When AlNiSc₂ in No. 25 is calculated with r²SCAN, the formation energy is -0.45 eV/atom.
We ran RPA@r2SCAN on MgSiN₂ in No. 166 and found that its formation energy is -0.28 eV/atom.